crystal	case	method	remark	first adiabatic ionization energy [eV]	adiabatic electron affinity EA_ad [eV]	anion VDE [eV]
gaseous AsF2Cl	name: chlorodifluoroarsine	B2GP-PLYP-D3(BJ)//ωB97X-D3(BJ)	not checked against measurements	11.43	1.24	3.45